DFT results

Crystal; System; Functional; Remark; Result
the reaction CH3C(C)O* → CH2C(C)O* + H* on Mo(110); -; RPBE//rev-vdW-DF2; not checked against measurements; reaction energy (each species adsorbed separately) -0.05 eV
amorphous WO3 with an OH density of 4.1 nm⁻², as a model of native W oxide; MoF6 adsorbed, slab cell with a surface area of 1.46 nm²; rev-vdW-DF2//r²SCAN+rVV10; "not checked against measurements; one patch of a glass that a learned potential made"; molecular adsorption energy (negative if bound) -0.39 eV